Computed values

formula & symmetry & system & theory & calculated band gap [eV] & measured \\
\hline
YHCl$_{2}$ & P6$_{3}$/mmc & under uniaxial strain of +1% in the [1$\bar{1}$00] direction, other dimensions fixed & DD-RSH-CAM & 6.6 & - \\
In5Sb3S & P63/mcm & - & DFT-r2SCAN & 0.0 & - \\
Rb5CuAs2 & R-3m & - & GAM & 0.0 & - \\
RbCN & Pmmn & cell parameters taken from KCN & DFT-PBEsol & 4.6 & - \\
scheelite-type CaSeO$_{4}$ & - & - & SCAN & 4.1 & - \\
TaAuBr$_{6}$ & R$\bar{3}$ & external pressure of 2 GPa & DFT-HSE06 & 1.6 & - \\
TaZrScO$_{6}$ & P4$_{2}$nm & shear strain of +0.75% between the [001] and [110] directions & vdW-DF-cx & 3.3 & - \\
Ag4Co3IrTe8 & R-3m & -1% biaxial strain in the (0001) plane & PBEsol+DMFT & 0.0 & - \\
Li8SnSiO8 & Amm2 & - & GW (G0W0 from HSE06) & 6.9 & - \\
BaAs$_{3}$ & C2/m & -2% [001] uniaxial strain & DFT-r2SCAN & 0.0 & - \\
Cd$_{3}$MgSeTe$_{3}$ & Cm & - & HISS & 1.9 & - \\
TiSeO & P3$_{1}$ & - & GLLB-SC & 2.4 & - \\
MnCu$_{2}$SiS$_{3}$Se & Cm & external pressure of 7.5 GPa & optPBE-vdW & 0.3 & - \\
kyanite (Al$_{2}$SiO$_{5}$) & - & -2.4% [100] uniaxial strain & WC & 5.8 & unstrained Al2SiO5 (kyanite, P-1): band gap = 9.4 eV (300 K, normal-incidence specular reflectance) \\
Hf2Ni2AlAs & I-42d & +2% uniaxial strain along [001] & DD-r2SCANH & 0.8 & - \\
Sr2Ca2Sb2S & I4/mmm & - & PBEsol0 & 2.0 & - \\
CuMgRbTe$_{2}$ & I$\bar{4}$m2 & +3% [110] uniaxial strain & DFT-PBEsol & 1.6 & - \\
CrB-type MnB & - & +3% equibiaxial strain in (001) & HISS & 0.0 & unstrained MnB (Pnma): band gap = 0 eV (a metal, no gap) \\
SnGd$_{3}$N & Pm$\bar{3}$m & - & optPBE-vdW & 0.0 & - \\
NpAsS & P4/nmm & +0.5% equibiaxial strain in (001) & DFT (LDA) & 0.0 & - \\
Cd3SeTe2 & Immm & - & DFT-HSE06 & 0.0 & - \\
Rh$_{3}$Ti & Pm$\bar{3}$m & shear strain of +5.4% between the [110] and [001] directions & BLYP & 0.0 & unstrained Rh3Ti (Pm-3m): band gap = 0 eV (a metal, no gap) \\
SnS$_{2}$ & - & isolated sheet, +1% in-plane biaxial strain & DFT-r2SCAN & 2.0 & - \\
C2H8N4O3 & P21/c & at 2 GPa & HSE06+D3(BJ) & 6.9 & - \\
Al$_{2}$Ba$_{3}$O$_{6}$ & I4/mmm & - & AM05 & 1.5 & - \\
KCO2H & Cmcm & - & DSH & 9.3 & - \\
gamma-TeO$_{2}$ & - & +1% [001] uniaxial strain & DFT-r2SCAN & 3.5 & unstrained TeO2 (P41212): optical gap = 3.5 eV \\
Al$_{3}$Ga$_{2}$PAs$_{4}$ & Imm2 & cell parameters taken from In$_{2}$Al$_{3}$PAs$_{4}$ & DFT-HSE06 & 1.6 & - \\
Au$_{5}$W & P$\bar{6}$2m & +2.4% equibiaxial strain in (0001) & MN12-L & 0.0 & - \\
NbBiO$_{4}$ & P2/c & - & DFT-PBEsol & 2.2 & NbBiO4 (phase not stated): band gap = 3.5 eV \\
ZnPd$_{2}$RuSc$_{4}$ & R$\bar{3}$m & - & DFT-HSE06 & 0.0 & - \\
triclinic RbSO4F & P-1, no. 2 & - & M08-SO & 9.0 & - \\